First-principles data

Formula  Symmetry  System  lab value  Method  Remark  Result
NiSi2 (nickel silicide)  Fm-3m, No. 225  -3% uniaxial strain along [001], other dimensions held  -  PET-OMAD-S (machine-learned potential)  -  wavenumber of the lowest-lying optical phonon at the Brillouin zone centre (negative if imaginary) 323.8 1/cm
RuNi2AgAl4 intermetallic  P4/mmm, No. 123  -  -  PET-OMat-S (machine-learned potential)  -  wavenumber of the lowest-lying optical phonon at the Brillouin zone centre (negative if imaginary) 95.11 1/cm
α-quartz SiO2  -  at 6 GPa  SiO2 (quartz, P3121) at ambient pressure: refractive index = 1.55 (visible range), size of the birefringence = 0.009 (approximate value); SiO2 (α-quartz, P3121) at ambient pressure: electronic permittivity = 2.4  PBEsol  -  wavenumber of the lowest-lying optical phonon at the Brillouin zone centre (negative if imaginary) 144.6 1/cm; average high-frequency dielectric constant 2.673; direction-averaged n(0) 1.635; ne − no 0.013
AuCuSn2 intermetallic  P-3m1, No. 164  -3.6% uniaxial strain along [0001]  -  PBEsol  -  wavenumber of the lowest-lying optical phonon at the Brillouin zone centre (negative if imaginary) 77.31 1/cm
MgSnN2 (magnesium tin nitride)  P3m1, No. 156  -3% biaxial strain in the (0001) plane  -  PBE  -  wavenumber of the lowest-lying optical phonon at the Brillouin zone centre (negative if imaginary) 115.1 1/cm
Mn3NiF8  P-42m  -  -  PET-OMat-S (machine-learned potential)  doubtful  wavenumber of the lowest-lying optical phonon at the Brillouin zone centre (negative if imaginary) -84.85 1/cm
MgPbSSe  R3m, No. 160  -  -  SevenNet-0 (machine-learned potential)  -  wavenumber of the lowest-lying optical phonon at the Brillouin zone centre (negative if imaginary) 64.68 1/cm
MgZn3S3Te  P3m1  +1.5% uniaxial strain along [11-20]  -  PBEsol  -  wavenumber of the lowest-lying optical phonon at the Brillouin zone centre (negative if imaginary) 41.74 1/cm
chalcopyrite CuGaSe2  -  at 2 GPa  -  SevenNet-0 (machine-learned potential)  -  wavenumber of the lowest-lying optical phonon at the Brillouin zone centre (negative if imaginary) 46.29 1/cm
cubic CsPbF3  -  +2% biaxial strain in the (001) plane  -  WC  -  wavenumber of the lowest-lying optical phonon at the Brillouin zone centre (negative if imaginary) -48.56 1/cm
zircon-type ScPO4  I41/amd, No. 141  -  -  PBEsol  -  wavenumber of the lowest-lying optical phonon at the Brillouin zone centre (negative if imaginary) 119.1 1/cm; average high-frequency dielectric constant 3.840; direction-averaged n(0) 1.960; ne − no 0.140
Ti2MoAl  Fm-3m  -  -  PBE  -  wavenumber of the lowest-lying optical phonon at the Brillouin zone centre (negative if imaginary) 162.8 1/cm
Ir2ZnB2  I4/mmm  -3.6% biaxial strain in the (001) plane, other dimensions held  -  PET-OMAD-S+D3(BJ) (machine-learned potential)  -  wavenumber of the lowest-lying optical phonon at the Brillouin zone centre (negative if imaginary) 146.7 1/cm
TiSiCSn  Pmn21, No. 31  -  -  MACE-MPA-0 (machine-learned potential)  doubtful: it relaxed to a cell whose proportions differ from the given one's by over 8%  wavenumber of the lowest-lying optical phonon at the Brillouin zone centre (negative if imaginary) 43.50 1/cm
Sr2GaNbN4 (strontium gallium niobium nitride)  P4mm, No. 99  -  -  PET-OMat-S (machine-learned potential)  -  wavenumber of the lowest-lying optical phonon at the Brillouin zone centre (negative if imaginary) -53.03 1/cm
BiInGa2O6 (bismuth indium gallium oxide)  R3, No. 146  -  -  SevenNet-l3i5 (machine-learned potential)  -  wavenumber of the lowest-lying optical phonon at the Brillouin zone centre (negative if imaginary) 103.8 1/cm
InGaTe2 (indium gallium telluride)  I222, No. 23  -1.5% biaxial strain in the (001) plane  -  PBE  -  wavenumber of the lowest-lying optical phonon at the Brillouin zone centre (negative if imaginary) -37.93 1/cm
Sc2InN3  P-3m1  +1.2% biaxial strain in the (0001) plane  -  PET-MAD-S 1.6 (machine-learned potential)  -  wavenumber of the lowest-lying optical phonon at the Brillouin zone centre (negative if imaginary) 130.8 1/cm
ScTaO4 (scandium tantalum oxide)  Pc, No. 7  at 3 GPa  -  PBEsol  -  wavenumber of the lowest-lying optical phonon at the Brillouin zone centre (negative if imaginary) 134.2 1/cm; average high-frequency dielectric constant 5.649; direction-averaged n(0) 2.377
h-ScN  P63/mmc  -  -  PBEsol  -  wavenumber of the lowest-lying optical phonon at the Brillouin zone centre (negative if imaginary) 240.4 1/cm
4H-ZnS  -  -  ZnS (ZnS type): electronic permittivity = 5.07; ZnS (phase not stated): refractive index = 2.35 (visible to near-IR); ZnS (wurtzite, P63mc): size of the birefringence = 0.02  PBEsol  -  wavenumber of the lowest-lying optical phonon at the Brillouin zone centre (negative if imaginary) 56.83 1/cm; average high-frequency dielectric constant 6.031; direction-averaged n(0) 2.456; ne − no 0.012
HfTiF8 (hafnium titanium fluoride)  P2, No. 3  -  -  PET-MAD-S 1.6+D3(BJ) (machine-learned potential)  -  wavenumber of the lowest-lying optical phonon at the Brillouin zone centre (negative if imaginary) 61.78 1/cm
Sr2ZnMoO6  Fm-3m  at 5 GPa  -  PET-MAD-S 1.6 (machine-learned potential)  -  wavenumber of the lowest-lying optical phonon at the Brillouin zone centre (negative if imaginary) -141.2 1/cm
Co7FeNi8  Fmmm  -  -  MEAM (force field)  -  wavenumber of the lowest-lying optical phonon at the Brillouin zone centre (negative if imaginary) 137.4 1/cm
wurtzite ZnSe  -  -  -  revPBE+D3(BJ)  -  wavenumber of the lowest-lying optical phonon at the Brillouin zone centre (negative if imaginary) 51.09 1/cm
TaW4  Fmmm  -  -  PET-OMat-S (machine-learned potential)  -  wavenumber of the lowest-lying optical phonon at the Brillouin zone centre (negative if imaginary) 76.29 1/cm
hcp Ag  P63/mmc, No. 194  -1.5% biaxial strain in the (0001) plane  -  SCC-DFTB (tight binding)  -  wavenumber of the lowest-lying optical phonon at the Brillouin zone centre (negative if imaginary) 38.99 1/cm
NiSi3P4  I-42m, No. 121  at 2 GPa  -  PBE  -  wavenumber of the lowest-lying optical phonon at the Brillouin zone centre (negative if imaginary) 131.9 1/cm
RuPbGeTaO6  F-43m, No. 216  -  -  PET-OMat-S (machine-learned potential)  -  wavenumber of the lowest-lying optical phonon at the Brillouin zone centre (negative if imaginary) -169.6 1/cm
galena (PbS)  -  +3.6% shear strain between [001] and [110]  -  r2SCAN+SOC  -  wavenumber of the lowest-lying optical phonon at the Brillouin zone centre (negative if imaginary) -56.14 1/cm
LaYAl2O6 (lanthanum yttrium aluminum oxide)  P4/mmm, No. 123  -1.6% uniaxial strain along [001]  -  SevenNet-l3i5 (machine-learned potential)  -  wavenumber of the lowest-lying optical phonon at the Brillouin zone centre (negative if imaginary) -152.3 1/cm
MgZn2Te3  Imm2  -  -  LDA  -  wavenumber of the lowest-lying optical phonon at the Brillouin zone centre (negative if imaginary) 48.97 1/cm; average high-frequency dielectric constant 7.762; direction-averaged n(0) 2.786